1. CaLaN (R3m): r2SCAN+rVV10 density 4.41 g/cc, crystal binding energy relative to isolated atoms 4.72 eV atom⁻¹